{"formula": "Li3Cu3PAs", "sg": "P3m1", "case": "+2% [1-100] uniaxial strain", "xc": "RPBE", "average DOS within approximately ±0.2 eV of the Fermi level [states/eV per atom]": 0.056}
{"formula": "ZrNb3N4", "sg": "R-3m", "case": "at 2 gigapascals", "xc": "PBE", "remark": "doubtful", "average DOS within approximately ±0.2 eV of the Fermi level [states/eV per atom]": 0.457}
{"formula": "B2 LuIr", "sg": "Pm-3m", "case": "+1% biaxial strain in the (001) plane", "xc": "WC", "remark": "doubtful", "average DOS within approximately ±0.2 eV of the Fermi level [states/eV per atom]": 0.267, "mean Fermi speed [10⁵ m/s]": 2.575}
{"formula": "A15 Mo3Ge", "sg": "Pm-3n", "case": "on the lattice of Mo3Si", "xc": "PBEsol", "average DOS within approximately ±0.2 eV of the Fermi level [states/eV per atom]": 0.512}
{"formula": "titanium trialuminide", "sg": "Pm-3m", "case": "at the lattice parameters of HfAl3", "xc": "r²SCAN", "average DOS within approximately ±0.2 eV of the Fermi level [states/eV per atom]": 0.584, "G_VRH [GPa]": 60.22, "Young's modulus E in the Hill approximation [GPa]": 145.8, "C11 [GPa]": 158.6, "C12 [GPa]": 46.83, "C44 [GPa]": 63.29, "observed": "unstrained TiAl3 (tI8, I4/mmm): shear modulus 93 GPa (polycrystal, average of single-crystal constants); unstrained TiAl3 (I4/mmm): Young's modulus 215 GPa"}
{"formula": "CuGaSSe", "sg": "P3m1", "case": "+0.5% biaxial strain in the (11-20) plane", "xc": "PBE", "average DOS within approximately ±0.2 eV of the Fermi level [states/eV per atom]": 0.265, "mean Fermi speed [10⁵ m/s]": 2.365, "strain-induced change in total energy [meV atom⁻¹]": 0.310, "average in-plane stress (tensile positive) [GPa]": 0.485}
{"formula": "TiNbSiGe", "sg": "Pmmm", "case": "+3% [001] uniaxial strain", "xc": "PBE", "average DOS within approximately ±0.2 eV of the Fermi level [states/eV per atom]": 0.574}
{"formula": "B2 ZrRu", "sg": "Pm-3m", "case": "at 2 GPa", "xc": "PBE", "average DOS within approximately ±0.2 eV of the Fermi level [states/eV per atom]": 0.297}
{"formula": "La2HfN2Te2", "sg": "P-6m2", "xc": "PBE", "average DOS within approximately ±0.2 eV of the Fermi level [states/eV per atom]": 0.507}
{"formula": "AlB2-type scandium diboride", "xc": "r²SCAN", "average DOS within approximately ±0.2 eV of the Fermi level [states/eV per atom]": 0.281, "mean Fermi speed [10⁵ m/s]": 6.316}
{"formula": "InAlGe", "sg": "P63/mmc", "case": "at 4 gigapascals", "xc": "PBE", "remark": "doubtful", "average DOS within approximately ±0.2 eV of the Fermi level [states/eV per atom]": 0.421}
{"formula": "PtCuAl4", "sg": "Cmmm", "case": "at 9 gigapascals", "xc": "r²SCAN", "average DOS within approximately ±0.2 eV of the Fermi level [states/eV per atom]": 0.304}
{"formula": "Mg2PdZn", "sg": "P4/mmm", "case": "+1% [001] uniaxial strain", "xc": "LDA", "average DOS within approximately ±0.2 eV of the Fermi level [states/eV per atom]": 0.307}
{"formula": "WPBr", "sg": "P-6m2", "xc": "TPSS", "average DOS within approximately ±0.2 eV of the Fermi level [states/eV per atom]": 0.840}
{"formula": "ZrTaNb2N4", "sg": "Pmm2", "xc": "r²SCAN", "average DOS within approximately ±0.2 eV of the Fermi level [states/eV per atom]": 0.350}
{"formula": "TaNbRu5Pt", "sg": "Pmm2", "case": "-3% biaxial strain in the (001) plane, other dimensions held", "xc": "PBE", "average DOS within approximately ±0.2 eV of the Fermi level [states/eV per atom]": 0.927, "strain-induced change in total energy [meV atom⁻¹]": 57.84, "average in-plane stress (tensile positive) [GPa]": -21.81}
{"formula": "Mn3Al", "sg": "I4/mmm", "xc": "revPBE", "average DOS within approximately ±0.2 eV of the Fermi level [states/eV per atom]": 0.817, "mean Fermi speed [10⁵ m/s]": 2.685, "spin polarisation in the vicinity of the Fermi level [%]": -56.23, "maximum spin magnetic moment on a single atom [Bohr magnetons]": 3.166}
{"formula": "HgAsSe2", "sg": "R-3m", "case": "on the lattice of HgSbSe2", "xc": "r²SCAN", "average DOS within approximately ±0.2 eV of the Fermi level [states/eV per atom]": 0.521, "mean Fermi speed [10⁵ m/s]": 6.484}
{"formula": "FeMoPPb", "sg": "Pm", "xc": "vdW-DF-C09", "average DOS within approximately ±0.2 eV of the Fermi level [states/eV per atom]": 0.540, "spin polarisation in the vicinity of the Fermi level [%]": -22.97, "maximum spin magnetic moment on a single atom [Bohr magnetons]": 1.043}
{"formula": "TaInS2", "sg": "P63/mmc", "xc": "r²SCAN", "average DOS within approximately ±0.2 eV of the Fermi level [states/eV per atom]": 0.361}
{"formula": "RuB2", "sg": "Pmmn", "case": "+1% uniaxial strain along [001]", "xc": "SCAN", "average DOS within approximately ±0.2 eV of the Fermi level [states/eV per atom]": 0.198}
{"formula": "Ti2AgAl", "sg": "P4/mmm", "case": "at the lattice parameters of Ti2RuAl", "xc": "PBE", "average DOS within approximately ±0.2 eV of the Fermi level [states/eV per atom]": 1.158, "mean Fermi speed [10⁵ m/s]": 1.754, "isotropically averaged Drude plasma energy [eV]": 2.875, "unscreened plasma energy in the basal plane [eV]": 3.143, "ħω_p,c [eV]": 2.246, "ρ0λ averaged over transport directions [10⁻¹⁶ Ω m²]": 13.17}
{"formula": "CaMg2Al2", "sg": "Cm", "xc": "PBEsol", "average DOS within approximately ±0.2 eV of the Fermi level [states/eV per atom]": 0.403}
{"formula": "GaB2N2Sb", "sg": "P3m1", "xc": "r²SCAN+rVV10", "average DOS within approximately ±0.2 eV of the Fermi level [states/eV per atom]": 0.153}
{"formula": "ordered Zr0.5Ti0.5Pb", "sg": "Pmma", "case": "+1% [100] uniaxial strain", "xc": "LAK", "average DOS within approximately ±0.2 eV of the Fermi level [states/eV per atom]": 0.380}
{"formula": "RuMoN2", "sg": "R-3m", "xc": "LDA", "average DOS within approximately ±0.2 eV of the Fermi level [states/eV per atom]": 0.673, "mean Fermi speed [10⁵ m/s]": 4.744}
{"formula": "orthorhombic Ag3Sn", "case": "under biaxial strain of +3% in the (010) plane", "xc": "LDA", "average DOS within approximately ±0.2 eV of the Fermi level [states/eV per atom]": 0.282}
{"formula": "Sn2Ge5Pb", "sg": "R3m", "xc": "LDA", "average DOS within approximately ±0.2 eV of the Fermi level [states/eV per atom]": 0.135}
{"formula": "SiGe", "sg": "P63/mmc", "xc": "GFN1-xTB (tight binding)", "average DOS within approximately ±0.2 eV of the Fermi level [states/eV per atom]": 0.495, "mean Fermi speed [10⁵ m/s]": 6.307, "energy relative to the R-3m phase [meV atom⁻¹]": 385.7}
{"formula": "HfZr2TiN4", "sg": "Pmm2", "case": "+0.75% [100] uniaxial strain", "xc": "PW91", "average DOS within approximately ±0.2 eV of the Fermi level [states/eV per atom]": 0.376}
{"formula": "GePbCSn", "sg": "Pmm2", "xc": "r²SCAN", "average DOS within approximately ±0.2 eV of the Fermi level [states/eV per atom]": 0.240, "mean Fermi speed [10⁵ m/s]": 6.853}
{"formula": "In3NPSb", "sg": "P3m1", "xc": "WC", "average DOS within approximately ±0.2 eV of the Fermi level [states/eV per atom]": 0.196}